Computed values

Ni5AgAu2In16 intermetallic (I222) was studied in SG4 (remark: doubtful: it includes the strain energy of another functional's geometry), where its mixing energy relative to Ag3AuIn8 and Ni3AuIn8 in the Ibam structure equals 4.555 meV per atom.